Computed values

crystal; space group; functional; result
GaSrLiP2; C2/m; r²SCAN shifted to the HSE06 gap; "refractive index at 589 nm in a direction 11° from the a axis 3.13; refractive index n_b at 589 nm 3.21; principal refractive index at 589 nm (axis inclined 23° to c) 3.48"
Pr3NbO4Cl6; P63/m; r2SCAN meta-GGA; average electron effective mass 1.60 m_0
In2Ir2CoFeTi2; P-4m2; r2SCAN meta-GGA; density of states at the Fermi energy including spin-orbit interaction 0.46 per eV per atom
SnInPtCa; Amm2; r2SCAN meta-GGA; "number of 5d electrons per platinum atom in filled states 9.1; E_F-referenced center of mass of the occupied Pt 5d partial DOS -3.61 eV; number of 5s electrons per indium atom in filled states 1.3; E_F-referenced center of mass of the occupied In 5s partial DOS -5.93 eV; number of 5p electrons per indium atom in filled states 2.4; E_F-referenced center of mass of the occupied In 5p partial DOS -3.13 eV"
Zn2SrBa; P4/mmm; r2SCAN meta-GGA; resistivity × MFP, worst axis 20.4 ×10⁻¹⁶ Ω m²
In4PdCa; Cmcm; r2SCAN meta-GGA; K_0 61 GPa
Cu5Ge2; R3m; r2SCAN meta-GGA; average volume per atom 13.3 A^3/atom
NpCr2Ba3O9; P-3m1; r²SCAN+U; "average QTAIM atomic volume of Ba 21.1 Å3; average QTAIM atomic volume of Cr 7.9 Å3; average QTAIM atomic volume of Np 13.3 Å3; average QTAIM atomic volume of O 12.4 Å3"